DFT results

Ba- and W-codoped o-HfO2 (Pca2₁), Ba at 6.25% and W at 6.25% of the cation sublattice, zero stress, single Hf28Ba2W2O64 SQS cell, homogeneous polarization switching with polar and spacer layers interchanged / DFT-r2SCAN (remark: not checked against measurements) / energy of the polarization-reversed state with respect to the starting state, for a fixed dopant arrangement -9.4 meV per formula unit / spontaneous polarization Ps (half the switched charge along c) 45.4 μC/cm²